First-principles data

## gaseous W(PF3)3⁻, doublet, anion of: tris(trifluorophosphine)tungsten
ωB97X-D3(BJ) results
W-P distance (center to ligand): 2.199 Å
P-W-P angle: 86 degrees

## gaseous W(PH3)⁺, sextet, cation of: (phosphine)tungsten
ωB97X-D3(BJ) results
W-P distance: 2.435 Å